Calculated properties

The (010) surface plane of TaW3Mo intermetallic in Fmm2, #42 (9.0 Å film) was studied in GGA-PBEsol, where its γ_surf equals 3.30 J/m^2.